Computed values

r2SCAN meta-GGA run on Sn2Pb2CdTe5 [Imm2, No. 44], lattice fixed to that of MgPb2Sn2Te5 finished: avg. NN distance r_NN = 3.127 angstrom, mean Cd-site bond distance (CN = 6) = 3.107 angstrom
r2SCAN meta-GGA run on Sn5SSe4 [C2/m], on the lattice of Pb5SSe4 finished: avg. NN distance r_NN = 3.032 angstrom, mean Sn-site bond distance (CN = 6) = 3.069 angstrom
r2SCAN meta-GGA run on Sr2ScAuO6 [Fm-3m], on the lattice of Ba2ScAuO6 finished: avg. NN distance r_NN = 2.190 angstrom, mean Sr-site bond distance (CN = 12) = 2.895 angstrom
r2SCAN+D3(BJ) run on AuNCO [P21/m], on the lattice of AgNCO finished: avg. NN distance r_NN = 1.399 angstrom, mean Au-site bond distance (CN = 2) = 2.025 angstrom